- 2-atom Co cluster on β-Si3N4(10-10) with 4.5 NH2 and 4.5 NH per nm², no chemical reaction with the support: PBEsol (remark: the same calculation in r2SCAN+rVV10 missed its lab check; may include a change of the surface itself; an atom lies within the surface) energy of the heaped or upright form less the flat-lying form -0.35 eV